Calculated properties

gaseous N,N'-dimethylacetamidine (HMe-amd), N atom (bonded to 2 C), isolated molecule by r²SCAN ΔSCF on r²SCAN+rVV10 geometries -> vacuum-referenced N 1s core-level binding energy calibrated against one experimental peak 403.09 eV, XPS chemical shift of N 1s vs. N bonded to 3 H in NH<sub>3</sub>(g) -2.43 eV, initial-state contribution to the nitrogen 1s chemical shift from nitrogen with 3 bonded hydrogen neighbours in NH<sub>3</sub> vapour -0.71 eV, final-state relaxation contribution to the N 1s chemical shift from nitrogen bonded to 3 hydrogen atoms in the free NH<sub>3</sub> molecule -1.72 eV
polar orthorhombic (Pca21) ZrO2 with La on 6.25% of the cation sites, compensating vacancies on 1.56% of the O sites and uncompensated vacancies on 1.56% of the O sites, stress-free, one quasi-random Zr30La2O62 cell, single domain, axis 1 the long one and 3 along the polarization as counted from fluorite by HSE (remark: not checked against measurements) -> piezoelectric strain constant d<sub>33</sub> -2.2 pm/V, piezoelectric strain constant d<sub>31</sub> -4.5 pm/V, piezoelectric strain constant d<sub>32</sub> -3.0 pm/V, piezoelectric strain constant d<sub>15</sub> -5.6 pm/V, piezoelectric strain constant d<sub>24</sub> 6.8 pm/V, film piezoelectric modulus d33,f under substrate clamping, along c -4.33 pm/V
carbon [No. 227], O–N defect pair (O<sub>C</sub>–N<sub>C</sub>), in its lowest form at each charge by HSE -> relaxation volume in charge state 0 3.7 Å³, lower bound over defect orientations of the formation energy change per unit tensile biaxial strain in the (001) plane, defect charge 0 -257 meV/%, upper bound over defect orientations of the formation energy change per unit tensile biaxial strain in the (001) plane, defect charge 0 -53 meV/%, lowest slope of formation energy vs. tensile strain among defect orientations, uniaxial stress along [110], charge 0 -168 meV/%, rate of change of the formation energy with uniaxial-stress tensile strain along [110], q = 0, highest value over orientations 106 meV/%
gaseous Hf(SiMe3)4 by PBE0-D3(BJ) -> dipole moment μ 0.15 D, highest occupied molecular orbital eigenvalue, ε<sub>HOMO</sub> -5.94 eV, calculated HOMO-LUMO separation 3.91 eV, zero-point vibrational energy 1160.4 kJ/mol, standard molar entropy S°_m(298 K) 907 J/(mol K), strongest IR band position (harmonic) 851 cm⁻¹
a-In–Ga–Zn–O with cation ratio In:Ga:Zn = 2:1:2, O atom (bonded to 3 In and 1 Zn; 3.10 Å from the defect) at an O vacancy holding one H (charge +1; as H on metal; the missing O was bonded to 3 In; nearest metals In at 2.1 Å, In at 2.1 Å, In at 2.6 Å, In at 3.3 Å and Zn at 3.5 Å) by r²SCAN (remark: such values missed their lab check; a learned potential made the glass) -> ¹⁷O quadrupolar coupling constant C_Q 2.02 MHz, asymmetry parameter of the nuclear quadrupole interaction 0.36
elementary step cyclo[C(CCH)CCHCHCHCH]* → cyclo[C(C)CCHCHCHCH]* + CH* over Mo(110) by harmonic transition-state theory on rev-vdW-DF2 (remark: this method missed its lab check on barriers) -> log10 of the forward rate coefficient in s⁻¹ at 200 °C 1.8, log10 of the forward rate coefficient in s⁻¹ at 300 °C 3.8, log10 of the forward rate coefficient in s⁻¹ at 400 °C 5.2, log₁₀(k_−1/s⁻¹), reverse step, per site with θ = 1 for each reacting adsorbate, T = 300 °C 2.7
vacuum-separated HfO<sub>2</sub> (100) slab containing 8 cation planes and constructed from the tetragonal structure (space group P42/nmc), indexed on a 3.6 × 3.6 × 5.2 Å cell, with 1 HCl taken up on each face per 37 Å² cell by PBEsol on r²SCAN+rVV10 geometries (remark: not checked against measurements; rough, as the bare film leaves this phase) -> ΔE<sub>ads</sub> per HCl vs. the bare slab (exothermic if negative) -1.654 eV
a-InGaZnO<sub>4</sub> (low density, 5.24 g/cc), Zn atom (neighbours O at 1.96, 1.98 and 1.98 Å; nearest metal Zn at 2.94 Å; 1.77 Å from the defect) at an O vacancy (charge +1; the missing O was bonded to 2 Ga and 1 Zn; nearest metals Zn at 1.8 Å, Ga at 1.8 Å, Ga at 2.8 Å, Ga at 3.7 Å and In at 3.9 Å) by r²SCAN (remark: not checked against measurements; a learned potential made the glass; the isotropic part lacks core polarization; this form is never the stable one in HSE06) -> a<sub>iso</sub>(⁶⁷Zn) 90.0 MHz, principal ⁶⁷Zn hyperfine coupling constant of smallest magnitude 84.0 MHz, ⁶⁷Zn hyperfine coupling A<sub>yy</sub> (intermediate-magnitude principal value) 88.0 MHz, largest-magnitude principal component of the zinc-67 hyperfine interaction 100 MHz
the aqueous cleavage of the Si-N bond of Si(OH)2F-NHSiH3 (a cluster model of silicon nitride) by HF2⁻, 3 further explicit waters, etchant at 1 mol/L, associative path by LC-ωPBE-D3(BJ)/SMD//B3LYP-D4 (remark: this method missed its lab check) -> relative free energy of the product complex (PC) at 25 °C, with the sum of the isolated reactants set to zero -29.0 kJ/mol
4H-carborundum [No. 186], P–F defect pair (P<sub>Si</sub>–F<sub>C</sub>), 4H polytype, charge +2, on the C site with 4 Si at 1.89 Å and the Si site with 4 C at 1.89 to 1.90 Å, atom: F with 2 Si at 1.83 to 1.84 Å, part of the defect by r²SCAN ΔSCF (remark: such values missed their lab check, which had only other elements) -> F 1s BE shift referenced to the fluorine-on-carbon defect with charge +1 0.34 eV, F 1s BE shift due to initial-state effects, relative to the F-on-C defect at q = +1 0.47 eV, core-hole screening contribution to the F 1s binding-energy shift with respect to substitutional F_C with charge +1 -0.13 eV
interstitial O at the Σ3 (112)[1-10] symmetric tilt grain boundary in CsCl-type NiAl, 2.49 solute atoms per nm² by PBEsol + Landauer transport (remark: the same calculation in r2SCAN missed its lab check on pure metals' clean boundaries) -> increase in resistance-area product over the clean boundary 0.248 fΩ m², specific resistance 0.528 fΩ m², average reflection probability R 35.7 %, area-normalised Landauer conductance, G/A 0.6754 ×10¹⁵ S/m²
Al<sub>6</sub>Re [No. 63] by r²SCAN (remark: not checked against measurements) -> product of bulk resistivity and electron mean free path for current along a, with constant mean free path 50.3 ×10⁻¹⁶ Ω m², resistivity–mean free path product for transport along b, constant-λ approximation 25.7 ×10⁻¹⁶ Ω m², (ρ₀λ)_c, constant mean free path 21.8 ×10⁻¹⁶ Ω m², direction-averaged ρ₀λ product (constant mean free path approximation) 28.7 ×10⁻¹⁶ Ω m²
conversion of aqueous [LaF(H<sub>2</sub>O)<sub>8</sub>]²⁺ to [LaF(OH)(H<sub>2</sub>O)<sub>6</sub>]⁺ and H⁺ accompanied by loss of one H<sub>2</sub>O by r²SCAN-D4/SMD//B3LYP-D4 with 12 explicit outer waters (remark: the same calculation in ωB97M-V/SMD missed its lab check; the method's mean absolute error on like measurements is 2.6 log units) -> acid dissociation constant (pKa) at 25 °C 7.4
Si–Si bond breaking by F⁻ attack on SiH<sub>2</sub>(OH)-SiF<sub>3</sub> in water (cluster model for Si), 3 further explicit waters, etchant at 1 mol/L, associative path by B3LYP-D4/C-PCM (remark: this method missed its lab check) -> Gibbs free energy increase at 25 °C between the two points that define the ωB97M-V barrier 34.0 kJ/mol
gas-phase dissociative electron attachment e⁻ + Al(iBu)3 → Al(iBu)2⁻ + iBu by PBE0-D3(BJ)//ωB97X-D3(BJ) (remark: not checked against measurements) -> 0 K thermochemical limit for the reaction 2.26 eV
solid In(C13H20N2O2)Cl (C13H20N2O2 has SMILES CC([O-])=CC(C)=NCCCN=C(C)C=C(C)[O-]), molecular crystal, space group P-1, 4 formula units per primitive cell by rev-vdW-DF2 -> shortest intermolecular d(In···C) 3.56 Å